Task: estimate the SG4 result for Cd on the Zn site (Cd_Zn) in triclinic La13Zn2 (space group P-1, No. 2) (on 1 of 4 sublattice sites).
Answer: DOS near E_F (about ±0.4 eV) 1.438 states/eV per atom

Task: estimate the HISS+SOC result for the (110) facet of orthorhombic BaCa3Ge2 (space group Pmc21, No. 26) (8.6-Å-thick slab).
Answer: ionization potential (IP) 2.53 eV

Task: estimate the SevenNet-0 (machine-learned potential) result for Rb2Pt3S4 (space group Fmmm).
Answer: formation enthalpy -0.73 eV per atom

Q: What does r2SCAN+rVV10 give for Co on the Mn site (Co_Mn) in tetragonal MnFeRh4Al2 (space group P4/mmm, No. 123) (on 1 of 4 sublattice sites)?
A: The substitution energy E_sub is 1.24 eV.